DFT results

The W_Hf–Al_Hf center in monoclinic hafnium dioxide (charge -2, spin 3/2, about C1 symmetry, nucleus: O with 3 Hf at 2.14 to 2.27 Å and 1 W at 2.20 Å, 2.2 Å from the atom with the most spin) was studied in r²SCAN on HSE06 geometries, where its ¹⁷O quadrupolar coupling constant CQ equals -1.10 MHz and its net spin within the atom's Voronoi cell equals 0.087 electrons.
Within r²SCAN on HSE06 geometries, the Ti_Zr–Ga_Zr center in m-zirconium oxide (charge 0, spin 1/2, about C1 symmetry, nucleus: O with 1 Ti at 1.96 Å and 1 Zr at 2.15 Å, with the most spin) (remark: a lower, rearranged state exists) is found to have a ¹⁷O quadrupolar coupling constant CQ of -12.4 MHz and a net spin within the atom's Voronoi cell of 0.760 electrons.
Within r²SCAN on HSE06 geometries, Hf on Al's site next to a vacancy of Al in theta-Al2O3 [C2/m] (charge 0, spin 1, on the Al site with 4 O at a mean 1.77 Å and the Al site with 4 O at a mean 1.77 Å, about Cs symmetry, nucleus: O with 3 Al at 1.77 to 1.89 Å, 2.49 Å from the atom with the most spin, mean of 2 alike) (remark: the ground state is unsure) is found to have a ¹⁷O quadrupolar coupling constant CQ of 1.39 MHz and a net spin within the atom's Voronoi cell of 0.117 electrons.